| Crystal | System | Functional | Remark | Result |
|---|---|---|---|---|
| Cu adatom on freestanding perfect graphene, biaxially stretched by 2% | - | rev-vdW-DF2 on r2SCAN+rVV10 geometries | the same calculation in r2SCAN+rVV10 missed its lab check | E$_b$ at the lowest-energy site, relative to the free atom (positive = bound) 0.44 eV; transition-state energy relative to the isolated atom, for passage through the sheet 7.73 eV |
| fluorinated monoclinic HfO2(-111), with 18.3 F per nm² | ligand transfer F* + Al(CH3)3 → CH3* + AlF(CH3)2, which hands CH3 to a top Hf atom (originally bonded to 5 F and 3 O), 1.31 nm² cell | r2SCAN+rVV10 | the starting site has a lower form; the surface is metastable, as it has a lower form | bond length of the newly formed C–Hf bond in the product state 2.19 Å |
| gas-phase protolysis CoCp2 + HI → CoCpI + CpH | - | PBE0-D3(BJ)//ωB97X-D3(BJ) | the same calculation in ωB97M-V missed its lab check on activation energies | H(TS) − H(separated reactants) at 298 K on the quartet path 41.3 kJ/mol |
| amorphous InGaZnO4 with 6.9 OH per nm² | surface Ga atom (bonded to 4 O, and to N of the adsorbate; 2.3 Å below the adsorbate-free surface's top heavy atom) beside intact adsorbed HNMe2, coverage 0.86 per nm² | HSE06 ΔSCF on r2SCAN+rVV10 geometries | its lab check passed, but had no case like this; one small patch, and a learned potential made the glass; the surface is metastable, as it has a lower form | XPS chemical shift of Ga 2p3/2 from the substrate component 0.49 eV |
| an isolated pair of neutral S and Bi atoms | lowest electronic state found, head-on collision, by centre-of-mass energy | scalar-relativistic PBE0 | not checked against measurements | distance of closest approach r$_0$ at E = 300 eV 0.863 Å; distance of closest approach r$_0$ at E = 1000 eV 0.619 Å; distance of closest approach r$_0$ at E = 3000 eV 0.4301 Å |
| the aqueous equilibrium [Ni(H2O)6]²⁺ + N2H4 ⇌ [Ni(N2H4)(H2O)5]²⁺ + H2O | ligand, in any protonation state: hydrazine | r2SCAN-D4/SMD//B3LYP-D4 with 12 explicit outer waters | the same calculation in ωB97M-V/SMD missed its lab check; the method's mean absolute error on like measurements is 1.9 log units | decadic logarithm of the complexation constant at 25 °C 4.6 |
| Mo Σ7 (321)[$\bar{1}$11] symmetric tilt GB (bcc) containing Nb | solute swapped for a Mo atom 3.6 Å from the plane of the boundary, one per 0.93 nm² of boundary area | r2SCAN | this method missed its lab check | dopant or impurity segregation energy, bulk Mo substitutional site as zero (negative if trapped) 0.03 eV |
| Ir(111), with a quarter layer of O in fcc hollows (2×2) | C atom (bonded to 3 H and N; one of 2 alike) of intact adsorbed HNMe2, coverage 0.98 per nm² | r2SCAN ΔSCF on r2SCAN+rVV10 geometries | its lab check passed, but had no case like this | C 1s core-electron binding energy (CEBE) from E$_F$ on a scale anchored to one measured line 285.21 eV |
| Al(C2H5)2(EtCp) adsorbed on Al/Ir-terminated IrAl(110) | - | rev-vdW-DF2 | - | ZPE change on adsorption 0.01 eV; net charge of the adsorbed species by Bader analysis 0.04 e; work function change upon adsorption at one adsorbate per 1.79 nm² -0.76 eV; harmonic ν$_{max}$ of the adsorbate 3056 cm-1 |
| the gas-phase reaction Cu(hfac)(vtms) + NH3 → Cu(NH2)(vtms) + Hhfac | hfac: hexafluoroacetylacetonato, vtms: vinyltrimethylsilane | r2SCAN-D4//PBE0-D3(BJ) | not checked against measurements | enthalpy of reaction at 298 K 148.1 kJ/mol |
| otherwise H-terminated Si(001)-2×1 | gain peak (mostly the antisymmetric Si-H stretch of SiH3 bonded to Si) in the infrared difference spectrum (after less before, reacting groups only, field normal to the surface, 20 cm-1 line width) of the step Si2H6(g) → Si2H5* + H* (at the two atoms of one dimer (bare Si and bare Si)), computational cell 2.4 nm² in area | r2SCAN+rVV10 | the product may have lower forms | ν̃_harm 2210 cm-1 |
| gas-phase dissociation SnMe3(acac) → SnMe2(acac) + CH3 | acac: acetylacetonato | B2GP-PLYP-D3(BJ)//ωB97X-D3(BJ) | not checked against measurements | BDE at 0 K 2.77 eV |
| polar orthorhombic (Pca21) ZrO2 with Al on 3.12% of the cation sites, Y on 3.12% of the cation sites and compensating vacancies on 1.56% of the O sites | stress-free, one quasi-random Zr30AlYO63 cell, uniform polarization reversal with the polar and spacer layers swapping roles | LDA | the same calculation in r2SCAN+rVV10 missed its lab check; real films switch at far lower fields | homogeneous-switching coercive field from the path's steepest slope, forward 8.7 MV/cm; intrinsic coercive field for backward switching, from the steepest slope of the energy path 6.2 MV/cm |
| MgF$_2$(110) | reaction Mg(DME)* + 2 F* → Mg vacancy + MgF2(DME)(g) (DME = 1,2-dimethoxyethane) at a top Mg atom (originally bonded to 5 F), periodic surface cell, 1.58 nm² in area | HSE06-D3(BJ)//r2SCAN+rVV10 | not checked against measurements | ΔE$_{des}$ of the etch product 6.24 eV |
| Al(CH$_3$)$_3$Br* → Al(CH$_3$)$_3$* + Br* on the Al-terminated Al$_3$Ti(110) surface | - | harmonic transition-state theory on rev-vdW-DF2 | this method missed its lab check on barriers; only an estimate, as no saddle converged | log₁₀ of the forward rate constant k$_f$ (s⁻¹) at 200 °C 11.3; log₁₀ of the forward rate constant k$_f$ (s⁻¹) at 300 °C 11.7; log₁₀ of the forward rate constant k$_f$ (s⁻¹) at 400 °C 12.0; base-10 logarithm of the per-site reverse rate constant in s⁻¹ at 300 °C and unit coverages 9.9 |
| an O vacancy in amorphous In-Ga-Zn oxide (In:Ga:Zn = 3:1:2) | 168-atom sample no. 3 | r2SCAN | a learned potential made the glass; not checked against measurements | average energy across every O site after local relaxation only, relative to the most stable form found, +2 charge state 1.46 eV; standard deviation of the energy over all O sites at charge +2, each only locally relaxed 0.71 eV |
| aqueous cleavage of the Si-H bond of Si(NH2)3-H (a cluster model of hydrogen-rich nitride or polysilazane) by OH⁻ | 3 additional explicit H₂O, etchant at 1 mol L⁻¹, associative reaction path | ωB97M-V/SMD//B3LYP-D4 | this method missed its lab check | ΔE‡_elec(gas) contribution to ΔG‡ (25 °C) -20.9 kJ/mol; ΔΔG‡_solv (continuum model, 25 °C) 15.7 kJ/mol; ΔZPE‡ at 25 °C 11.4 kJ/mol; thermal correction to ΔH‡ at 25 °C (ZPE not included) -6.1 kJ/mol; entropic contribution (−TΔS‡) to the Gibbs free energy of activation at 25 °C 63.7 kJ/mol |
| aqueous Ge–Si oxidation reaction between H$_2$O$_2$ and the GeH(OH)$_2$–SiH$_3$ molecular cluster model of SiGe | reactants plus 3 explicit H2O, etchant conc. 1 M, multistep oxidative route | ωB97M-V/C-PCM//B3LYP-D4 | this method missed its lab check | free energy of the pre-reaction complex with respect to the isolated reactants at 25 °C 18.8 kJ/mol; G$_{rel}$ of the first intermediate (uncleaved bond) at 25 °C, referenced to the free reactants 81.0 kJ/mol; ΔG$_{TS2}$ (Ge-Si breaking + H transfer, T = 25 °C, relative to the free reactants) 86.6 kJ/mol; relative Gibbs free energy of intermediate 2 at 25 °C (bond broken and not replaced, separated reactants = 0) 16.5 kJ/mol; Gibbs energy of the third intermediate relative to the separated reactants (with the bond broken and nothing in its place, 25 °C) 26.1 kJ/mol; Gibbs energy of the fourth transition state relative to the separated reactants (Si-O breaks and 3 H transfers, 25 °C) 52.0 kJ/mol |
| H-terminated Si$_{0.5}$Ge$_{0.5}$(100)-(2×1) with one H per dimer atom | reaction Si-H* + Hf(NEtMe)4 → Si-Hf(NEtMe)3* + HNEtMe (ligand exchange on a hydrogen-ended surface), slab model with a 1.22 nm² lateral cell | HSE06-D3(BJ)//r2SCAN+rVV10 | not checked against measurements; one random arrangement of the alloy | binding energy before reaction (negative if bound) -1.04 eV; reaction energy ΔE, separated reactants → separated products -0.46 eV; reaction energy for the lowest-energy site found, between separated reactants and separated products -0.61 eV; ΔE$_{rxn}$ from the separated reactants to the adsorbed products, prior to desorption -0.86 eV; energy needed to release the adsorbed product into the gas phase 0.40 eV |
| Ga⁻ + O channel of DEA to gaseous GaO | - | PBE0-D3(BJ)//ωB97X-D3(BJ) | not checked against measurements; an atom's spin-orbit lowering may be too small | minimum energy thermochemically required for the reaction at 0 K 3.70 eV |
| short-circuited Al(111)/wurtzite Al$_{0.67}$Sc$_{0.33}$N(0001)/Al(111) capacitor | 8 cation planes thick, ordered alloy with zigzag chains of the rarer cation, fcc Al strained to fit the film, abrupt single-domain model, with 1/3 F added for each outermost cation at its top interface, polarized away from the top interface, at the interface that the polarization points away from | r2SCAN+rVV10 | not checked against measurements; an electrode reconstructed | area-normalised count of contacts from film scandium to electrode aluminum 7.2 per nm²; shortest distance from a film scandium atom to an electrode aluminum atom 3.21 Å; ⟨d⟩ of Sc(film)–Al(electrode) contacts 3.24 Å |
| In-Ga-Zn oxide (amorphous, 3:1:1 metal atomic ratio) | O atom (bonded to 3 In and 1 Ga; to 2 In and 1 Ga without the defect; 3.31 Å from the defect) at an O vacancy holding two H (charge +2; as one H on metal and a hydroxyl; the missing O was bonded to 3 In and 1 Ga; nearest metals Ga at 1.7 Å, In at 2.3 Å, In at 2.6 Å, In at 2.9 Å and In at 3.3 Å) | r2SCAN | such values missed their lab check; a learned potential made the glass | electric quadrupole coupling constant C_Q of the O-17 nucleus 3.10 MHz; EFG asymmetry parameter η 0.18 |
| gaseous IrBr(CO)2⁺ | doublet, cation of: bromodicarbonyliridium | ωB97X-D3(BJ) | - | lowest Hirshfeld spin population among the carbonyl ligands 0.00; max. Hirshfeld spin population per carbonyl ligand 0.04 |
| Y_Hf at the 180° domain wall on (100) in polar orthorhombic HfO$_2$ (space group Pca2_1) | tetragonal mode in phase across the wall, in-register polar layers, -1 charge state, defect position (0, 0, 0) in nonpolar parent cell units, one defect every 51 Å² of wall, non-crossing wall motion (O within its cation tetrahedron) | PBEsol on r2SCAN+rVV10 geometries | not checked against measurements; depends on the cell's width | pristine-wall migration barrier for the same area of wall 0.321 eV |